DFT (PBEsol) predicts that rock salt AlN with Sr on 4.17% of the cation sites and Ge on 4.17% of the cation sites (stress-free, one quasi-random Al44Sr2Ge2N48 cell) (remark: not checked against measurements) has a unit-cell parameter a of 4.114 angstrom.

r²SCAN+rVV10 predicts that lanthanum-doped, cation-deficient ZnO, hexagonal BN-like polymorph with planarity enforced, 4.17% dopant and 2.08% compensating vacancies on cation sites (0 GPa, Zn45La2O48 quasirandom supercell, single configuration) (remark: not checked against measurements) has a unit-cell parameter a of 3.433 angstrom and a lattice constant c of 4.473 angstrom.

r2SCAN meta-GGA predicts that hafnium-doped, cation-deficient Zn0.67Mg0.33O, hexagonal BN-like polymorph with planarity enforced, 4.17% dopant and 4.17% compensating vacancies on cation sites (0 GPa, Zn28Mg16Hf2O48 quasirandom supercell, single configuration) (remark: not checked against measurements) has a unit-cell parameter a of 3.456 angstrom and a lattice constant c of 4.384 angstrom.

r2SCAN meta-GGA predicts that zinc blende ZnO with In on 12.5% of the cation sites and compensating vacancies on 6.25% of the cation sites (stress-free, one quasi-random Zn39In6O48 cell) (remark: not checked against measurements) has a unit-cell parameter a of 4.576 angstrom.